Computed values

triclinic YBi7Mo4O24 in P1, triclinic, (111)-oriented surface
functional: r2SCAN meta-GGA
surface energy: 0.59 J/m²

monoclinic La2TiTaO3N3 in Pc, monoclinic
functional: r2SCAN meta-GGA
crystal density: 7.71 g/cm3
decomposition energy ΔE_d (compound minus competing phases): 3 meV atom⁻¹
E_coh: 6.96 eV/atom

tetragonal Mg4CuAg3Sb4 in I-42m, tetragonal
functional: Boltzmann equation in the hybrid HSE06
remark: without scattering by electrons; metallic, and in good metals electrons carry most of the heat; the lattice part leaves out scattering by electrons, so may be too high
κ_L anisotropy (max/min) at 300 K from the HSE06 phonon BTE: 1.06
κ_L along the lowest-κ direction at 300 K (HSE06, BTE): 2.42 W/(m K)
HSE06-BTE ⟨κ_l⟩ at 300 K: 2.51 W/(m K)

hexagonal ReB in P-6m2, hexagonal
functional: r2SCAN meta-GGA
formation enthalpy: -0.32 eV/atom

hexagonal molybdenum tetraboride (MoB4) in P6_3/mmc, hexagonal
functional: r2SCAN meta-GGA
modulus of elasticity in shear: 223 GPa
elastic modulus: 533 GPa

triclinic KNaNi2O4 in P1, triclinic
functional: r2SCAN+U
K_0: 51 GPa

MgBi2O in Pmna
functional: r2SCAN meta-GGA
atomic volume: 22.2 A^3/atom

monoclinic FeAu2RhO4 in P2/m, monoclinic
functional: r2SCAN+U
atomic volume: 12.6 A^3/atom